compound	space group	system	functional	remark	result
cubic CoCu7	Fm-3m	-	MACE-MPA-0 (machine-learned potential)	not the ground state	frequency of the lowest Γ-point optical mode (negative values denote imaginary frequencies) 109.1 1/cm
rhombohedral IrAuS2	R-3m	-	PET-OMAD-S+D3(BJ) (machine-learned potential)	-	incompressibility 124 GPa
orthorhombic ordered In0.25Al0.75P0.75As0.25	Pmm2	-	r2SCAN+D3(BJ)	-	mean atomic volume 22 A^3/atom
monoclinic Mg2Sb2SeS3I2	Cm	-	GGA-PBEsol	-	static dielectric constant κ 29
tetragonal Ni2YCa	P4/mmm	-	GGA-PBEsol	-	heat of formation -0.2 eV atom⁻¹
hexagonal InZnTi4C2	P-6m2	-	MACE-MPA-0 (machine-learned potential)	-	heat of formation -0.7 eV atom⁻¹
rhombohedral BFO	-	+2% (10-10) biaxial strain, out-of-plane dimension fixed	HSE06 hybrid DFT	-	frequency of the lowest Γ-point optical mode (negative values denote imaginary frequencies) 59.40 1/cm
orthorhombic ZnMg3RbPAs2	Pmm2	-	HSE06 hybrid DFT	-	calculated minimum direct band gap 1.833 eV
Nb3B4	Immm	-	vdW-DF	-	D(E) averaged from about 0.2 eV below to about 0.2 eV above EF 0.316 states/eV per atom
orthorhombic ordered Ga0.4Al0.6P0.8As0.2	Imm2	2 GPa	GFN1-xTB (tight binding)	without LO-TO splitting	highest-frequency Γ mode without LO–TO splitting 427 1/cm
In3GaSb4	P-4m2	-	HISS	-	calculated minimum direct band gap 0.547 eV
D03 AlCu3	-	-0.75% uniaxial strain parallel to [111]	r2SCAN meta-GGA	-	mean atomic volume 12 A^3/atom